| Formula | Space group | System | Functional | Remark | Result |
|---|---|---|---|---|---|
| monoclinic Y4Co4Ga | C2/m | (010) surface, film 6.0 angstroms in thickness | GGA-PBEsol | - | surface energy σ 1.62 J/m2 |
| orthorhombic AuAg4Sn | Amm2 | - | MACE-MPA-0 (machine-learned potential) | - | mean atomic volume 19.2 Å³ per atom |
| orthorhombic MnAu5Cu6 | Immm | (001) surface, film 5.9 angstroms in thickness | HSE | - | density of states within about 0.2 eV of the Fermi energy 0.305 states/eV per atom; largest local magnetic moment (spin contribution) 4.411 μ_B |
| GeBiTe3 | P-31m | Pb substituting for Bi, 1 in 6 | vdW-DF-cx | - | calculated HOMO-LUMO gap 0.000 eV |
| orthorhombic MgZrSc5Sn | Amm2 | - | r²SCAN | - | bulk modulus K 65 GPa |
| monoclinic PtS2Cl2 | C2/m | nanosheet, 2-layer-thick film | r2SCAN+D3(BJ) | - | conduction band minimum below the vacuum level 6.19 eV |
| V8Ga4B3C | R3m | - | SevenNet-l3i5 (machine-learned potential) | - | bulk modulus K 138 GPa |
| hexagonal Pd6Ge2As | P-62m | (10-10) surface, film 11.9 angstroms in thickness | rev-vdW-DF2 | doubtful: it includes the strain energy of another functional's geometry | surface energy σ 1.48 J/m2 |
| monoclinic InGa3Al2As6 | Pm | neutral In_{Ga} center (site 1 of 3), simulation box of 48 atoms | HSE | - | average outward relaxation of the first-neighbor shell around the defect 0.132 Å; largest host-atom relaxation distance 0.136 Å |
| monoclinic ordered Hg0.5Zn0.5Se0.5Te0.5 | Pm | neutral v_{Te} center (next to 2 Hg and 2 Zn), 24-atom supercell, elemental reference states | DFT-LDA | doubtful: it includes the strain energy of another functional's geometry | formation energy 3.28 eV |
| CoNi2 | - | thin film exposing the (001) face, about 10 Å thick, with platinum in place of the outermost nickel | GGA-PBEsol | - | density of states within about 0.2 eV of the Fermi energy 1.395 states/eV per atom; near-EF spin polarization -70.98 %; largest local magnetic moment (spin contribution) 1.859 μ_B |
| CaMg5Cu2 | Immm | (010) surface, 12.3 Å film | HSEsol | - | calculated energy gap 0.00 eV |